DFT results

Formula	Space group	System	Method	Volume per atom [Å^3/atom]
RhCaSe₃	Cmcm	biaxially strained by -1% in the (001) plane	GGA-PBEsol	19.9